Crystal & Space group & Case & Functional & Remark & Result \\
\hline
tetragonal AlPt₂Mg & P4/mmm, no. 123 & - & r2SCAN+SOC & - & density of states within about 0.2 eV of the Fermi energy 0.241 states/eV per atom; average vF 7.704 10⁵ m/s \\
cubic PdTi₃ & Pm3̄n, no. 223 & Cd substitutional on Pd (Cd_Pd), 1 in 8 & r2SCAN+SOC & - & substitutional energy 1.36 eV \\
SrMgAu & Pnma & (010) surface, 4.5 Å film & BEEF-vdW & doubtful: it includes the strain energy of another functional's geometry & surface energy σ 0.61 J m⁻² \\
tetragonal Zn₃Zr₂Hf & P4/mmm, no. 123 & (110) surface plane, 4.6 Å film & r²SCAN & doubtful: the cell's symmetry or starting geometry may have kept it from a lower structure & electron work function 4.19 eV \\
monoclinic GeSiC₃ & Cm, no. 8 & P substitutional on C (P_C) (site 6 of 6), 1 in 18 & r²SCAN & - & density of states within about 0.4 eV of the Fermi energy 0.126 states/eV per atom \\
orthorhombic SnZrSe₄ & Cmc2₁, no. 36 & - & r2SCAN+rVV10 & - & calculated largest gap near EF 0.683 eV; calculated gap between the highest occupied and lowest unoccupied levels 0.683 eV \\
tetragonal Mg₈S₆TeSe & I4̄2m, no. 121 & - & HSE06 & - & absorption edge at α = 10 μm⁻¹ 4.958 eV; reflectivity at 589 nm 12.27 %; refractive index n (λ = 589 nm) 2.078; absorption index k at 589 nm 0.000; refractive index n (λ = 193 nm) 2.871; absorption index k at 193 nm 1.309 \\
D022 VPd3 & I4/mmm & Ti substituting for V, 1 in 8 & r²SCAN & - & lattice constant a 3.859 Å; lattice constant c 7.785 Å; average bond length at the dopant site (12 nearest neighbors) 2.745 Å; relative variation of the volume per atom 0.413 % \\